DFT results

At the PBEsol+DMFT level, MoIrGe (molybdenum iridium germanide) in No. 216 (on the lattice of TiIrGe) shows a highest long-lived on-site d-electron moment in the paramagnetic (PM) phase of 0.260 μB, a largest instantaneous d-shell magnetic moment of 1.817 μB and a quasiparticle mass renormalisation of 1.174.

At the PBEsol+DMFT level, CuPdAs (copper palladium arsenide) in No. 129 shows a highest long-lived on-site d-electron moment in the paramagnetic (PM) phase of 0.020 μB, a largest instantaneous d-shell magnetic moment of 0.750 μB and a quasiparticle mass renormalisation of 1.022.

According to PBEsol+DMFT, VS2 (vanadium sulfide) in No. 160 has a highest long-lived on-site d-electron moment in the paramagnetic (PM) phase of 0.469 μB, a largest instantaneous d-shell magnetic moment of 1.807 μB and a quasiparticle mass renormalisation of 1.484.

According to PBEsol+DMFT, MgRuSi2O6 in No. 12 has a highest long-lived on-site d-electron moment in the paramagnetic (PM) phase of 0.021 μB and a largest instantaneous d-shell magnetic moment of 0.838 μB.

At the PBEsol+DMFT level, gamma′-TiCo3 (+1.2% biaxial strain in the (110) plane) shows a highest long-lived on-site d-electron moment in the paramagnetic (PM) phase of 0.401 μB, a largest instantaneous d-shell magnetic moment of 1.616 μB and a quasiparticle mass renormalisation of 1.721.

According to PBEsol+DMFT, VInSbF6 in No. 143 (+2% biaxial strain in the (0001) plane) has a highest long-lived on-site d-electron moment in the paramagnetic (PM) phase of 2.970 μB and a largest instantaneous d-shell magnetic moment of 3.004 μB.

According to PBEsol+DMFT, LaMn2Si2 in I4/mmm has a highest long-lived on-site d-electron moment in the paramagnetic (PM) phase of 2.319 μB and a largest instantaneous d-shell magnetic moment of 2.862 μB.

According to PBEsol+DMFT, Ti3C in R-3c has a highest long-lived on-site d-electron moment in the paramagnetic (PM) phase of 0.138 μB, a largest instantaneous d-shell magnetic moment of 1.609 μB and a quasiparticle mass renormalisation of 1.207.

At the PBEsol+DMFT level, MgLaPd2Al in I-4m2 shows a highest long-lived on-site d-electron moment in the paramagnetic (PM) phase of 0.003 μB, a largest instantaneous d-shell magnetic moment of 0.644 μB and a quasiparticle mass renormalisation of 1.004.

At the PBEsol+DMFT level, intermetallic FeAg2Cu in No. 123 shows a highest long-lived on-site d-electron moment in the paramagnetic (PM) phase of 2.710 μB and a largest instantaneous d-shell magnetic moment of 2.821 μB.

At the PBEsol+DMFT level, NbRu2Al in Fm-3m shows a highest long-lived on-site d-electron moment in the paramagnetic (PM) phase of 0.054 μB and a largest instantaneous d-shell magnetic moment of 1.650 μB.

At the PBEsol+DMFT level, MgZrRu4 in F-43m (on the lattice of MgZrCo4) shows a highest long-lived on-site d-electron moment in the paramagnetic (PM) phase of 0.109 μB, a largest instantaneous d-shell magnetic moment of 1.498 μB and a quasiparticle mass renormalisation of 1.182.

At the PBEsol+DMFT level, LaRuC2 in Amm2 (on the lattice of LaCoC2) shows a highest long-lived on-site d-electron moment in the paramagnetic (PM) phase of 0.060 μB, a largest instantaneous d-shell magnetic moment of 1.520 μB and a quasiparticle mass renormalisation of 1.075.

At the PBEsol+DMFT level, KBiNb2O6 (potassium bismuth niobium oxide) in No. 99 shows a highest long-lived on-site d-electron moment in the paramagnetic (PM) phase of 0.222 μB, a largest instantaneous d-shell magnetic moment of 1.477 μB and a quasiparticle mass renormalisation of 1.246.

According to PBEsol+DMFT, MnCo2Pt in P4/mmm has a highest long-lived on-site d-electron moment in the paramagnetic (PM) phase of 3.623 μB and a largest instantaneous d-shell magnetic moment of 3.780 μB.

At the PBEsol+DMFT level, V4Si3GeS4 in I-42m shows a highest long-lived on-site d-electron moment in the paramagnetic (PM) phase of 0.398 μB, a largest instantaneous d-shell magnetic moment of 1.849 μB and a quasiparticle mass renormalisation of 1.476.

At the PBEsol+DMFT level, intermetallic Sc3CoPt2 in No. 123 shows a highest long-lived on-site d-electron moment in the paramagnetic (PM) phase of 0.408 μB, a largest instantaneous d-shell magnetic moment of 1.454 μB and a quasiparticle mass renormalisation of 1.333.

According to PBEsol+DMFT, β-CoGa (at 6 GPa) has a highest long-lived on-site d-electron moment in the paramagnetic (PM) phase of 0.196 μB, a largest instantaneous d-shell magnetic moment of 1.354 μB and a quasiparticle mass renormalisation of 1.462.

At the PBEsol+DMFT level, V2S3Se in No. 6 shows a highest long-lived on-site d-electron moment in the paramagnetic (PM) phase of 0.611 μB, a largest instantaneous d-shell magnetic moment of 1.877 μB and a quasiparticle mass renormalisation of 1.585.

According to PBEsol+DMFT, Nb3W3Mo3MnFe2 in No. 44 has a highest long-lived on-site d-electron moment in the paramagnetic (PM) phase of 1.029 μB, a largest instantaneous d-shell magnetic moment of 2.012 μB and a quasiparticle mass renormalisation of 1.816.

At the PBEsol+DMFT level, BaLa2Ru in R3m shows a highest long-lived on-site d-electron moment in the paramagnetic (PM) phase of 0.061 μB, a largest instantaneous d-shell magnetic moment of 1.449 μB and a quasiparticle mass renormalisation of 1.022.

According to PBEsol+DMFT, PtNiS4 (platinum nickel sulfide) in No. 10 has a highest long-lived on-site d-electron moment in the paramagnetic (PM) phase of 0.081 μB, a largest instantaneous d-shell magnetic moment of 1.019 μB and a quasiparticle mass renormalisation of 1.090.

At the PBEsol+DMFT level, intermetallic YNi3Ga2 in No. 65 shows a highest long-lived on-site d-electron moment in the paramagnetic (PM) phase of 0.098 μB, a largest instantaneous d-shell magnetic moment of 1.007 μB and a quasiparticle mass renormalisation of 1.293.

At the PBEsol+DMFT level, MgRu2B2 (magnesium ruthenium boride) in No. 127 shows a highest long-lived on-site d-electron moment in the paramagnetic (PM) phase of 0.105 μB, a largest instantaneous d-shell magnetic moment of 1.450 μB and a quasiparticle mass renormalisation of 1.148.

According to PBEsol+DMFT, Ba4Mn4Sn3Ge (barium manganese tin germanide) in No. 107 (remark: not the ground state) has a highest long-lived on-site d-electron moment in the paramagnetic (PM) phase of 3.558 μB and a largest instantaneous d-shell magnetic moment of 3.685 μB.

According to PBEsol+DMFT, NbC (niobium carbide) in No. 38 has a highest long-lived on-site d-electron moment in the paramagnetic (PM) phase of 0.128 μB, a largest instantaneous d-shell magnetic moment of 1.658 μB and a quasiparticle mass renormalisation of 1.081.

At the PBEsol+DMFT level, NiCuP2 (nickel copper phosphide) in No. 164 shows a highest long-lived on-site d-electron moment in the paramagnetic (PM) phase of 0.029 μB, a largest instantaneous d-shell magnetic moment of 1.010 μB and a quasiparticle mass renormalisation of 1.056.

At the PBEsol+DMFT level, Ca2HfTiSb4 (calcium hafnium titanium antimonide) in No. 10 shows a highest long-lived on-site d-electron moment in the paramagnetic (PM) phase of 0.167 μB, a largest instantaneous d-shell magnetic moment of 1.539 μB and a quasiparticle mass renormalisation of 1.128.

According to PBEsol+DMFT, BaMnSn in P4/nmm has a highest long-lived on-site d-electron moment in the paramagnetic (PM) phase of 4.730 μB and a largest instantaneous d-shell magnetic moment of 4.762 μB.

At the PBEsol+DMFT level, D019 Ti3In in No. 194 shows a highest long-lived on-site d-electron moment in the paramagnetic (PM) phase of 0.238 μB, a largest instantaneous d-shell magnetic moment of 1.693 μB and a quasiparticle mass renormalisation of 1.301.

At the PBEsol+DMFT level, ZrTiPtSe6 (zirconium titanium platinum selenide) in No. 156 shows a highest long-lived on-site d-electron moment in the paramagnetic (PM) phase of 0.070 μB, a largest instantaneous d-shell magnetic moment of 1.454 μB and a quasiparticle mass renormalisation of 1.069.

According to PBEsol+DMFT, Ni2Ge2STe3 in No. 160 (on the lattice of Pb2Ge2STe3) has a highest long-lived on-site d-electron moment in the paramagnetic (PM) phase of 0.249 μB, a largest instantaneous d-shell magnetic moment of 1.041 μB and a quasiparticle mass renormalisation of 1.330.